Task: estimate the HSE06 ΔSCF on r2SCAN+rVV10 geometries result for a C atom (in C12H33HfN4; bonded to 3 H and N; C-N 1.44 Å; one of 3 alike) of reacted Hf(NEtMe)4 (turned into C12H33HfN4 (with H from the slab, on O)) on amorphous SiO2 with 4.1 OH groups/nm² (surface concentration Γ = 0.69 nm⁻²) (remark: not checked against measurements; one small patch, and a learned potential made the glass; the surface is metastable, as it has a lower form; other products may be lower).
Answer: ΔBE(C 1s) relative to C bonded to 3 H and 1 N in Hf(NEtMe)4(g) -0.91 eV

Q: What does ωB97M-V//ωB97X-D3(BJ) give for gaseous IrH2F⁺ (doublet, cation of: fluorodihydridoiridium)?
A: The relative electronic energy of the quartet state (doublet = 0) is 0.44 eV.

Task: estimate the r2SCAN on r2SCAN+rVV10 geometries result for a surface O atom (bonded to H, and to C of the adsorbate; 1.3 Å above the adsorbate-free surface's top heavy atom) beside reacted CO (turned into CHO2 (with OH from the slab, on In and Zn)) on amorphous InGaZnO4 with 6.9 OH groups/nm² (surface concentration Γ = 0.86 nm⁻²) (remark: one small patch, and a learned potential made the glass; the surface is metastable, as it has a lower form; other products may be lower).
Answer: ground-state q_Bader(O) -1.20 e and Q_Bader of O (final state, incl. core-hole charge) -0.88 e

Q: What does hybrid DFT (HSE06) give for an O vacancy near the monoclinic-HfO2(001)/amorphous-SiO2 interface (0.7 Å into monoclinic HfO2 from interface 1, site bonded to 2 Hf) (remark: one site in one model; this method missed its lab check)?
A: The A_iso(177Hf) of the atom with the highest spin population, q = +1 is 333.8 MHz.

Task: estimate the HSE06-D3(BJ)//r2SCAN+rVV10 result for the etch step COF2(g) → COF (on 1 O and 1 Zn) + F (on 2 Zn) (COF2 breaking its C-F bond) on clean (10-10) face of ZnO in the wurtzite structure (lateral cell size: 1.34 nm²) (remark: the saddle covers only a later part of the step).
Answer: theoretical band gap of the thin slab at the transition state, including surface states 2.55 eV

Q: What does r2SCAN+rVV10 give for O3 on hydroxyl-covered rutile SnO2 (110) with μ1-OH and bridging OH densities of 4.7 and 4.7 nm⁻², respectively (adsorbed as the whole molecule, 0.78 per square nanometre)?
A: The surface deformation energy is 0.02 eV, the E_def(adsorbate) is 0.00 eV, the interaction energy of the deformed adsorbate and surface is -0.32 eV, the dispersion component of the adsorption energy from the nonlocal correlation functional is -0.14 eV, the ΔZPE of adsorption is 0.03 eV and the highest normal-mode wavenumber of the adsorbate in the harmonic approximation is 1226 cm-1.

Q: What does DFT (PBEsol) give for non-polar orthorhombic (Pbcn) HfO2 (clamped to the polar phase's (101) plane at +2% biaxial strain, in its own lowest orientation) (remark: not checked against measurements)?
A: The shortest axis of the pseudocubic unit cell is 4.952 angstrom, the intermediate pseudocubic lattice parameter is 5.118 angstrom and the longest edge of the pseudocubic cell is 5.633 angstrom.

Task: estimate the LAK + Boltzmann transport with a constant relaxation time result for Zr2Rh (I4/mcm) (r2SCAN-relaxed structure) (remark: the same calculation in r2SCAN missed its lab check on Hall coefficients for a constant mean free path; the lattice has imaginary phonons at 295 K in one or more functionals).
Answer: low-field Hall coefficient R0 for H ∥ a at T = 295 K 1.78 ×10⁻¹⁰ m³/C, ordinary weak-field Hall coefficient at 295 K with the field along the c axis (negative for electron-like carriers) -1.53 ×10⁻¹⁰ m³/C and directionally averaged low-field Hall coefficient R0 at T = 295 K 0.678 ×10⁻¹⁰ m³/C

Q: What does r2SCAN-D4//ωB97X-D3(BJ) give for the gas-phase electron-impact dissociative ionization TeHI + e⁻ → I⁺ + TeH + 2e⁻ (remark: not checked against measurements)?
A: The thermochemical threshold at 0 K is 11.96 eV.

Q: What does rev-vdW-DF2//r2SCAN+rVV10 give for the reaction Mo(CO)6 → Mo(CO)5* + CO (neutral ligand's displacement) on β-Si3N4 (0001) surface with NH2 and NH densities of 6.0 and 6.0 nm⁻², respectively (1.50 nm² simulation cell) (remark: not checked against measurements)?
A: The activation barrier from the adsorbed state is 1.40 eV, the ETS relative to separated reactants is 1.08 eV, the reverse barrier from the adsorbed products is 0.76 eV and the effective energy barrier including the desorption step (largest climb from any state to any later state) is 1.40 eV.

Task: estimate the DFT (r2SCAN) result for an H atom (neighbours Zn at 1.79 Å (which has 3 O), In at 1.98 Å (5 O), In at 2.02 Å (5 O); nearest O at 2.46 and 2.47 Å; H at 2.19 Å) at an O vacancy holding two H (charge 0; as two H on metals; the missing O was bonded to 3 In and 1 Zn; nearest metals Zn at 1.9 Å, In at 2.1 Å, In at 2.2 Å, In at 2.7 Å and Zn at 3.2 Å) in amorphous In-Zn-O with In:Zn = 1:1 (remark: such values missed their lab check, which had only other elements; a learned potential made the glass; the sign means little, as η is near 1).
Answer: ²H C_Q 0.038 MHz and asymmetry ηQ of the quadrupole coupling tensor 0.96

Task: estimate the B3LYP-D4/C-PCM result for the second transition state in the aqueous cleavage of the In-P bond of In(OH)2(H2O)-PH2 (a cluster model of InP) by water (helped by NH3) (3 further explicit waters, etchant at 1 mol/L, hydrolysis; at this point: In-P breaks).
Answer: d(In–P) for the bond to the leaving group 3.427 angstrom and magnitude of the imaginary vibrational frequency 37 cm-1

Task: estimate the PBEsol with a finer k-mesh on r2SCAN+rVV10 geometries result for a shorted capacitor of wurtzite Al0.75Sc0.25N (0001) between Zr(0001) electrodes (8 cation planes thick, ordered alloy with zigzag chains of the rarer cation, hcp Zr strained to fit the film, single domain) (remark: the same calculation in r2SCAN+rVV10 missed its lab check; an interface reacted; includes any change in the interface's bonding).
Answer: ΔΦB for electrons (P away from electrode − P toward electrode) -0.82 eV

Q: What does LAK + Landauer transport give for B at the Σ9 (221)[1-10] symmetric tilt grain boundary in fcc Ir (interstitial occupancy, solute areal density of 1.13×10¹⁴ cm⁻²) (remark: the same calculation in r2SCAN missed its lab check on pure metals' clean boundaries; may not be converged)?
A: The RA_doped − RA_clean is 0.020 fΩ m², the resistance-area product is 0.694 fΩ m², the average reflection probability R is 57.2 % and the Landauer conductance per unit area is 0.8241 ×10¹⁵ S/m².

Task: estimate the ωB97M-V//ωB97X-D3(BJ) result for the gas-phase dissociative ionization e⁻ + SiH3(NEtMe) → SiH3 + NEtMe⁺ (rearranged) + 2 e⁻ (remark: not checked against measurements).
Answer: thermochemical threshold at 0 K 8.99 eV

Q: What does r2SCAN+rVV10 give for the reaction AsH3 → AsH2* + H* (opening one of the surface's Si-Si bonds) on Si(100)-(2×1), with one H on each dimer atom (1.18 nm² cell) (remark: this method missed its lab check on barriers)?
A: The Ea from the adsorbed state is 1.78 eV and the ETS relative to the separated reactants is 1.58 eV.

Q: What does harmonic transition-state theory on RPBE//rev-vdW-DF2 give for the reaction Cu(C2H5)* + H* → Cu* + C2H6* on Cu(111) (remark: the saddle is only one stage's, and another may be higher; DFT didn't follow the whole path)?
A: The log10 of the forward reaction rate per site in s⁻¹ at unit coverages and 200 °C is 5.3, the log10 of the forward reaction rate per site in s⁻¹ at unit coverages and 300 °C is 6.7, the log10 of the forward reaction rate per site in s⁻¹ at unit coverages and 400 °C is 7.6 and the log10 kb (s⁻¹ per site, unit coverages) at 300 °C is 0.4.

Q: What does LDA on r2SCAN geometries give for the γ-line for a rigid shift of 1/2[1-10] on the (111) plane of gallium nitride (F-43m) (glide set) (remark: not checked against measurements)?
A: The unstable stacking fault energy γ_usf with in-plane relaxation also allowed is 1894 mJ/m².

Q: What does non-spin-polarized r2SCAN+rVV10//rev-vdW-DF2 give for the reaction SiBr2* → SiBr* + Br* on TiSi(210) (remark: the same calculation in rev-vdW-DF2 missed its lab check; these minima needn't be the lowest)?
A: The forward barrier height from the neighbouring reactant-side minimum to the transition state is 0.184 eV and the reverse activation energy relative to the adjacent product-side local minimum is 0.188 eV.

Task: estimate the TASK on r2SCAN geometries result for SnO2 (tetragonal, P42/mnm) with 1.04% H occupancy of the O site (5.7×10²⁰ cm⁻³) (non-SOC calculation, ordered array of neutral impurities, host at its undoped r2SCAN lattice constants) (remark: not checked against measurements).
Answer: Fermi energy EF above the conduction-band minimum (CBM) 0.731 eV

Task: estimate the DFT (LDA) result for polar orthorhombic Hf0.5Zr0.5O2 (space group 29) with cation-site Ca at 3.12% and compensating O vacancies on 1.56% of the O sublattice (uniform switching with polar-spacer interchange, (111) film, ε_biax = +3%, one quasirandom Zr16Hf15CaO63 cell) (remark: not checked against measurements).
Answer: energy difference between the reversed and initial states at fixed dopant positions 10.0 meV per formula unit and c-axis spontaneous polarization, half the polarization change on switching 44.2 μC/cm2

Task: estimate the optB88-vdW//rev-vdW-DF2 result for CH2CCHC(CH2)O/Mo(110) (remark: the same calculation in rev-vdW-DF2 missed its lab check).
Answer: E_f [CH4(g)/H2O(g)/H2(g) reference] 3.00 eV

Task: estimate the DD-PBE0 on r2SCAN geometries result for Al dissolved interstitially in a-SiCN:H with 21% H (EF = (E_VBM + E_CBM)/2) (remark: not checked against measurements; the glass is a bond-switching model; no lower charge was tried; the guest binds to a flaw of the glass in some cells; an electronic state is unsure).
Answer: q of the most stable charge state 0.00 e

Q: What does r2SCAN on HSE06 geometries give for a B vacancy in boron nitride (F-43m) (charge -2, spin 1/2, about C3v symmetry, nucleus: B with 4 N at 1.56 Å, 3.83 Å from the atom with the most spin, mean of 3 alike) (remark: in a test radical the isotropic part was over 25% off the all-electron value)?
A: The isotropic hyperfine parameter a for ¹¹B is 1.78 MHz and the b(¹¹B) (A∥ = a + 2b) is 0.85 MHz.